formula & space group & case & functional & remark & electron effective mass [m₀] \\
\hline
hexagonal AgCuGa$_{2}$O$_{4}$ & P$\bar{6}$m2 & - & r2SCAN, without spin-orbit coupling, over all directions & - & 0.49 \\
orthorhombic FeHoO$_{3}$ & Pnma & - & r2SCAN+rVV10 & - & 3.22 \\
AgZn2BO4 & I-42m & - & HSE06 with spin-orbit coupling where it matters, over all directions & - & 0.34 \\
trigonal Mg$_{2}$O$_{3}$Zn & P$\bar{3}$m1 & - & HSE06 with spin-orbit coupling where it matters, over all directions & - & 0.34 \\
monoclinic O$_{7}$Sc$_{2}$Ti$_{2}$ & C2/m & - & r2SCAN+rVV10 & - & 4.39 \\
trigonal K$_{3}$O$_{8}$ScV$_{2}$ & P$\bar{3}$m1 & - & r2SCAN+rVV10 & - & 1.61 \\
AlTaO3 & C2/m & - & r²SCAN & - & 1.22 \\
RbAlO2 & Fd-3m & - & r2SCAN+rVV10 & - & 0.40 \\
tetragonal In$_{2}$Se$_{2}$Te & I4$_{1}$md & carriers: electrons & HSE06 with spin-orbit coupling where it matters, over all directions & - & 0.21 \\
Ba2Bi2O5 & P21/c & - & r2SCAN, without spin-orbit coupling, over all directions & - & 0.62 \\
monoclinic Nd$_{2}$O$_{6}$PtZn & P2$_{1}$/c & - & HSE06 with spin-orbit coupling where it matters, over all directions & without spin-orbit coupling & 1.24 \\
monoclinic Bi$_{15}$O$_{24}$Y & Pm & - & HSE06 with spin-orbit coupling where it matters, over all directions & - & 0.38 \\
monoclinic Cr$_{3}$S$_{5}$Tl & C2/m & - & r2SCAN+rVV10 & - & 2.15 \\
orthorhombic AgBiI$_{4}$ & Imma & - & r2SCAN, over all directions & - & 0.41 \\
perovskite GaO$_{3}$Y & Pnma & - & HSE06 with spin-orbit coupling where it matters, over all directions & - & 0.46 \\
Al2Si2O7 & C2/c & - & r2SCAN+rVV10 & - & 0.44 \\
cubic BaInO$_{6}$SbSr & F$\bar{4}$3m & - & r2SCAN, without spin-orbit coupling, over all directions & - & 0.23 \\
CsBSe3 & P21/c & - & r2SCAN, without spin-orbit coupling, over all directions & - & 2.37 \\
cubic Ga$_{5}$O$_{12}$Y$_{3}$ & Ia$\bar{3}$d & - & HSE06 with spin-orbit coupling where it matters, over all directions & - & 0.35 \\
orthorhombic BaN$_{2}$Si & Cmce & - & HSE06 with spin-orbit coupling where it matters, over all directions & - & 0.95 \\
monoclinic Bi$_{2}$Ga$_{4}$S$_{9}$ & P2$_{1}$/m & - & r2SCAN, over all directions & - & 0.60 \\
tetragonal CaCdO$_{2}$ & P4/mmm & - & HSE06 with spin-orbit coupling where it matters, over all directions & - & 0.23 \\
stannite-type CuGaSe$_{4}$Zn$_{2}$ & - & - & r²SCAN & - & 0.12 \\
thortveitite-type As$_{2}$Cd$_{2}$O$_{7}$ & C2/m & - & r2SCAN+rVV10, without spin-orbit coupling, over all directions & - & 0.31 \\